Simulation summary

Q: What does HSE06 hybrid DFT give for SrMnPF [P4/nmm] (wavelength: 179)?
A: The HSE06 refractive index at 179 nm is 1.87 and the birefringence at 179 nm from the HSE06 band structure is 0.166.